First-principles data

WCl$_2$ (Cmce) was studied in rev-vdW-DF2 (remark: on a k-mesh that can miss the band edges), where its calculated energy band gap equals 2.8 eV.

Within HSE06 hybrid DFT, a vacancy of O in hexagonal La2O3 (P-3m1) (on the O site with 6 La neighbours at a mean 2.73 Å, net spin 0 μB at charge 0 and 1 μB at charge -1) (remark: one charge is never the lowest (negative U); such values missed their lab check) is found to have a structural relaxation energy of the q = 0 state from the atomic positions of the q = -1 state of 0.99 eV, a HR factor, q = 0, starting at the q = -1 geometry of 29, a ħω_eff, charge state q = 0, along the 0/-1 configuration coordinate of 28 meV and a ħω_eff, charge state q = -1, along the 0/-1 configuration coordinate of 26 meV.

the aqueous conversion of [Zn(C2O4)(OH)(H2O)2]⁻ (distorted trigonal bipyramidal, singlet, ligand bound by 2 carboxyl O) to [Zn(C2O4)(OH)(H2O)3]⁻ (octahedral, singlet, ligand bound by 2 carboxyl O) (balanced by liquid water; ligand, in any protonation state: oxalate) was studied in LC-ωPBE-D3(BJ)/SMD//B3LYP-D4 with no outer waters (remark: not checked against measurements), where its ΔG° at 25 °C equals 17.5 kJ/mol.

Within optB88-vdW//r2SCAN+rVV10, the reaction O-H* + MoO2Cl2 → O-MoO2Cl* + HCl on OH-terminated wz-CoO(0001), 5.7 bridge-bonded OH per nm², a model for cobalt's native oxide (cell footprint 1.40 nm²) (remark: r2SCAN+rVV10 missed its lab check on barriers; a lower path may exist; a structure isn't fully relaxed; other bonds change too; this method nearly closes the oxide's gap) is found to have an E$_{TS}$ relative to the separated reactants of -1.43 eV.

Within PBE0-D3(BJ), the gas-phase reaction SeI2 + NH3 → SeI(NH2) + HI (remark: not checked against measurements; the saddle lies below the separated products; the barrier from the reactants' complex may be much higher) is found to have a single-step enthalpy of the transition state relative to separated reactants at 298 K of 56.3 kJ/mol and an entropy change from separated reactants to the transition state of one step (298 K, 1 bar) of -149 J/(mol K).

Within r2SCAN meta-GGA, the 10 O atoms (those within 4 Å of the defect) at an O vacancy (charge 0; the missing O was bonded to 1 In and 2 Ga; nearest metals Ga at 1.5 Å, In at 1.7 Å, Ga at 2.5 Å, Zn at 3.3 Å and In at 3.4 Å) in a-InGaZnO$_4$ at a low density of 5.53 g/cm³ (remark: not checked against measurements; a learned potential made the glass) is found to have a mean initial-state O 1s core-level shift (CLS) in binding energy vs. the same atoms without the defect of -0.20 eV.

the bimolecular gas-phase exchange PtCl2(CO)2 + Al(CH3)3 → Pt(CH3)Cl(CO)2 + Al(CH3)2Cl was studied in transition-state theory with Eckart tunneling on PBE0-D3(BJ)//ωB97X-D3(BJ) (remark: not checked against measurements; overstated, as the saddle lies below the reactants), where its common logarithm of the high-pressure limiting rate coefficient in cm³ molecule⁻¹ s⁻¹ at 100 °C equals -15.0, its common logarithm of the high-pressure limiting rate coefficient in cm³ molecule⁻¹ s⁻¹ at 200 °C equals -15.1, its common logarithm of the high-pressure limiting rate coefficient in cm³ molecule⁻¹ s⁻¹ at 300 °C equals -15.0 and its common logarithm of the high-pressure limiting rate coefficient in cm³ molecule⁻¹ s⁻¹ at 400 °C equals -15.0.

gaseous ZnEt2(py) (name: diethyl(pyridine)zinc) was studied in PBE0-D3(BJ)//ωB97X-D3(BJ) (remark: not checked against measurements), where its VIE equals 7.50 eV, its first adiabatic ionization energy equals 6.69 eV, its adiabatic electron affinity equals 0.51 eV and its first VDE of the corresponding monoanion equals 0.81 eV.

An O atom (bonded to 1 Ga and 2 Zn; 3.38 Å from the defect) at an O vacancy holding one H (charge -1; as H on metal; the missing O was bonded to 1 In and 2 Ga; nearest metals Ga at 1.9 Å, In at 2.0 Å, Ga at 2.7 Å, Zn at 3.1 Å and Zn at 3.3 Å) in amorphous In-Ga-Zn-O (In:Ga:Zn = 2:1:1) was studied in HSE06 on r2SCAN geometries (remark: such values missed their lab check; a learned potential made the glass; it may ionize in a larger cell; metals trap two of the electrons, and in HSE06 such forms are almost never as stable as charge +1), where its ¹⁷O quadrupolar coupling constant C_Q equals 5.00 MHz.

the gas-phase EI fragmentation TaCl$_4$ + e⁻ → [TaCl$_3$]⁺ + Cl + 2e⁻ was studied in CCSD(T)//ωB97X-D3(BJ) (remark: not checked against measurements), where its reaction threshold energy from thermochemistry at 0 K equals 11.85 eV.

W-doped Ru(0001) with 0.25 ML W substituted in the surface layer was studied in r2SCAN+rVV10 (remark: the added element's arrangement is assumed), where its work function Φ equals 5.2 eV.

An isolated [111] nanowire with a diameter of 0.8 nm, made of Rh (Fm$\bar{3}$m) (24 atoms in one repeat length) was studied in RPBE on rescaled r2SCAN geometries (remark: this method missed its lab check on elements' work functions), where its WF equals 4.20 eV.

Al(CH$_3$)$_3$ on Al/Ni-terminated NiAl(110) in the presence of preadsorbed CO (8.5 × 10¹⁴ cm⁻²) (0.94 nm² of surface per periodic cell) was studied in rev-vdW-DF2 (remark: this method missed its lab check on clean surfaces; it may split as it lands), where its E$_{ad}$ (negative = bound) equals -0.39 eV.

Within LAK on r2SCAN geometries, an O atom (of a hydroxyl; neighbours Zn at 2.01 Å (which has 4 O), Zn at 2.09 Å (4 O), Zn at 2.18 Å (4 O); H at 0.969 Å; 0.97 Å from the defect) at interstitial H (charge +1; as a hydroxyl; nearest metals Zn at 2.6 Å, Zn at 2.7 Å, Zn at 2.8 Å, Zn at 3.0 Å and Zn at 3.0 Å) in gallium zinc oxide (amorphous, 1 Ga per 5 Zn) (remark: such values missed their lab check; a learned potential made the glass; includes a lasting rearrangement of the glass) is found to have a ¹⁷O quadrupolar coupling constant C_Q of -6.50 MHz and a quadrupole asymmetry parameter η of 0.30.

C at the O position (C$_\text{O}$) in m-HfO$_2$ (at the O site with 4 Hf neighbors (average distance 2.20 Å), spin moment 0 μB in the 0 charge state and 1 μB in the -1 charge state) was studied in HISS (remark: one charge is never the lowest (negative U); this method missed its lab check), where its acceptor level (0/-) above E$_v$ equals 3.40 eV and its acceptor level (0/-) below E$_c$ equals 3.18 eV.

Al vacancy in Os2Al3 (I4/mmm) (site of multiplicity 4 and symmetry 4mm) was studied in r2SCAN + dilute-defect thermodynamics with r2SCAN vibrations (remark: this method missed its lab check on diffusion in compounds; uses lower magnetic states in which it wasn't relaxed), where its lg c$_d$ at thermal equilibrium, 400 °C, stoichiometric material, c$_d$ per lattice site equals -18.2, its log10 of the equilibrium defect concentration per lattice site at 400 °C with 0.2 at.% excess Al equals -21.5 and its log10 of the equilibrium defect concentration per lattice site at 400 °C with 0.2 at.% excess Os equals -15.0.

A C atom (bonded to H, 2 C and Ru; C-C 1.43 Å, C-Ru 2.18 Å) of gaseous (2,4-dimethylpentadienyl)(ethylcyclopentadienyl)ruthenium (Ru(EtCp)(dmpd)) (free gas-phase molecule) was studied in r2SCAN+rVV10, where its C–H bond length equals 1.09 Å.

Within ωB97X-D3(BJ), gaseous HfMeCl⁻ (doublet, anion of: chloro(methyl)hafnium) is found to have a zero-point vibrational energy of 0.894 eV, a lowest normal-mode frequency (harmonic) of 43 cm-1 and a highest harmonic frequency ω$_{max}$ of 3094 cm-1.

Within r2SCAN meta-GGA, a Zn atom (bonded to 5 O; 3.71 Å from the defect) at an O vacancy holding one H (charge +1; as H on metal; the missing O was bonded to 2 Ga and 1 Zn; nearest metals Ga at 1.8 Å, Zn at 2.2 Å, Ga at 2.8 Å, Ga at 3.1 Å and Ga at 3.3 Å) in gallium zinc oxide (amorphous, 2 Ga per 1 Zn) (remark: not checked against measurements; a learned potential made the glass; without the cell's charged background, about 0.2 eV higher per unit of positive charge; with the core hole its sign may differ) is found to have an initial-state contribution to the Zn 1s binding energy shift from the average over Zn atoms in the defect-free film of 0.19 eV and a ΔE$_B$(Zn 1s, initial state) with respect to the same site in the defect-free cell of -0.09 eV.

Nitrogen occupying the carbon site at a fault with the (4,1) stacking sequence on the (0001) plane of SiC (P6$_3$mc) (4H, Zhdanov symbol read toward the Si-face, q = +1, referenced to its hexagonal site in bulk on the low-energy side of the polar stacking fault) was studied in r2SCAN (VASP) (remark: not checked against measurements; uncertain by about 0.005 eV from the potential step across the fault), where its site energy E$_{site}$ in cubic (ABC) stacking at a distance of 0.3 Å from the central plane of the fault in the anion-face direction equals 0.093 eV, its E$_{site}$ at d = 2.2 Å from the fault center (cation-face side, cubic layer) equals 0.173 eV, its site energy E$_{site}$ in cubic (ABC) stacking at a distance of 2.8 Å from the central plane of the fault in the anion-face direction equals 0.037 eV, its site energy at 4.7 Å from the fault center toward the cation face (hexagonal stacking) equals 0.147 eV and its E$_{site}$ at d = 9.8 Å from the fault center (cation-face side, cubic layer) equals 0.121 eV.

Within RPBE + defect scattering theory, Zn on Al's site in Al (Fm-3m) is found to have a specific residual resistivity (dilute limit) of 0.204 μΩ cm per at.%.

Within DFT-LDA, wurtzite AlN with Li on 16.7% of the cation sites and P on 16.7% of the cation sites (stress-free, one quasi-random Al32Li8P8N48 cell, single domain) (remark: not checked against measurements; the gap is narrow, which makes responses unsure) is found to have an elastic stiffness C$_{11}$ of 296 GPa, an elastic stiffness C$_{12}$ of 105 GPa, an elastic stiffness C$_{13}$ of 96 GPa, an elastic stiffness C$_{33}$ of 234 GPa and an elastic stiffness C$_{44}$ of 90 GPa.

Within scalar-relativistic r2SCAN, a neutral Li atom interacting with a neutral Be atom in vacuum (screened-to-unscreened ratio of the internuclear potential, for the lowest state found) (remark: not checked against measurements) is found to have a screening function at an interatomic distance of 0.05 Å of 0.772, a screening function at an interatomic distance of 0.07 Å of 0.702, a screening function at an interatomic distance of 0.1 Å of 0.619, a screening function at an interatomic distance of 0.125 Å of 0.563, a screening function at an interatomic distance of 0.15 Å of 0.517 and a screening function at an interatomic distance of 0.2 Å of 0.441.

Within optB88-vdW//rev-vdW-DF2, Mo(PhEt)2 adsorbed on Mo(110) precovered with 9.1 O per nm² (1.75 nm² cell, PhEt: ethylbenzene) (remark: the same calculation in rev-vdW-DF2 missed its lab check on clean surfaces; includes a transfer of charge that depends on the cell, and is probably overstated) is found to have an E$_{ad}$ (negative = bound) of -2.08 eV.

Within RPBE//r2SCAN+rVV10, the reaction EtSH → SEt* + H* (by S-H scission; EtSH = ethanethiol) on clean W(110) surface (cell footprint 1.13 nm²) (remark: not checked against measurements) is found to have a reaction energy before product desorption, relative to the separated reactants of -2.42 eV.

O on C's site in a stack of monoclinic HfO$_2$(001) between Ti$_3$AlC(001) electrodes (N = 7.5×10¹³ cm⁻², inside the electrode at 2.1 Å from interface 1, first shell of 6 Ti) was studied in DFT (PBEsol) (remark: one site in one model), where its q$_B$(O), the net Bader charge equals -1.50 e.

Within transition-state theory on optB88-vdW//r2SCAN+rVV10, the reaction O-H* + AlMe3 → O-AlMe2* + CH4 (AlMe3 = trimethylaluminium) at a full inhibitor layer of aniline (bound by aniline + OH* → C6H6N* + H2O; 4.5 per nm²) on amorphous Al$_2$O$_3$ with 7.2 OH/nm² (surface cell area 1.11 nm², p = 10 Pa) (remark: not checked against measurements; one patch of a glass that a learned potential made; the slab has a lower form; with estimated vibrations) is found to have a log10 of the net rate per site in s⁻¹ at 150 °C, ignoring competing reactions of -10.9, a log10 of the net rate per site in s⁻¹ at 250 °C, ignoring competing reactions of -9.5 and a log10 of the net rate per site in s⁻¹ at 350 °C, ignoring competing reactions of -8.5.

Within r2SCAN+rVV10, the tetragonal (P42/nmc) phase of HfO$_2$ doped with Gd on 6.25% of cation sites, with 1.56% of the O sites vacant for charge compensation (in-plane lattice fixed to the polar phase's (111) plane at -2% biaxial strain, most stable orientation of this phase, one Hf$_{30}$Gd$_2$O$_{63}$ special quasirandom structure) (remark: the tetragonal cell is distorted, and is tetragonal only on average) is found to have a mean Born charge of gadolinium of 4.03 e, a mean Born charge of hafnium of 5.15 e and a mean Born charge of oxygen of -2.58 e.

gaseous BCl(AsH3)⁻ (doublet, rearranged, anion of: (arsine)chloroboron) was studied in ωB97X-D3(BJ), where its B–Cl separation equals 1.872 Å and its B–As separation equals 2.046 Å.

Within rev-vdW-DF2 on r2SCAN+rVV10 geometries, single Y atom on suspended 1H-MoS$_2$ monolayer with three S-column vacancies surrounding a single ring (remark: not checked against measurements; leaving the opening costs more) is found to have a through-sheet diffusion barrier from where the atom lands of 3.11 eV.

Ni$_5$Ga$_3$Sn$_2$ (Cmcm) (r2SCAN-relaxed structure, a < c < b) was studied in DFT (PBEsol), where its mean Fermi velocity v$_F$ equals 5.46 ×10⁵ m/s.

Titanium on an osmium site at an I2-type (0001) stacking fault in Os (P6$_3$/mmc) was studied in r2SCAN meta-GGA (remark: not checked against measurements), where its segregation energy at the site closest to the fault plane (negative = bound) equals -0.313 eV.